| Crystal | Symmetry | Method | Result |
|---|---|---|---|
| Rb2TiMoN4 | I-4 | r²SCAN | energy above the convex hull 0.0 meV/atom; cohesion energy 4.78 eV/atom; crystallographic density D<sub>x</sub> 4.16 g/cm3 |
| SnBF<sub>5</sub> | Cc | r2SCAN+rVV10 | bulk modulus 21 GPa |
| CoK<sub>2</sub>RbH<sub>6</sub> | Fm-3m | r²SCAN | occupation n_4p per Rb atom 6.0; occupied Rb 4p band centre relative to the VBM -11.69 eV; occupation n_3p per K atom 6.0; occupied K 3p band centre relative to the VBM -14.13 eV; occupation n_3d per Co atom 8.0; occupied Co 3d band centre relative to the VBM -0.59 eV |
| VW7 | P4/mmm | r²SCAN | atomic volume 15.6 Å³/atom |